r²SCAN gives a Se-on-As substitution (4-fold site) in orthorhombic Ca<sub>2</sub>AgCu<sub>4</sub>As<sub>3</sub> (space group C222, no. 21) (substituted fraction x = 1/9) a ΔE<sub>sub</sub> of -0.12 eV.
MACE-MPA-0 (machine-learned potential) gives a P-on-O substitution (next to 5 Hf and 1 Zr) in triclinic Hf<sub>3</sub>ZrO (space group P1, no. 1) (substituted fraction x = 1/6) a ΔE<sub>sub</sub> of 4.36 eV.
r²SCAN predicts that neutral antisite Sn on the S sublattice (site 2 of 6) in monoclinic HfSnS<sub>3</sub>Te (space group Cm, no. 8) (24-atom supercell, referenced to the pure elements) (remark: doubtful: it includes the strain energy of another functional's geometry) has a defect formation enthalpy ΔH<sub>f</sub> of 1.77 eV.
HSE gives a neutral missing Ti atom (10-fold site) in rhombohedral Ti<sub>2</sub>RhNiSb<sub>2</sub> (space group R3m, no. 160) (24-atom supercell, referenced to the pure elements) (remark: doubtful: it includes the strain energy of another functional's geometry) a defect formation enthalpy ΔH<sub>f</sub> of -0.52 eV.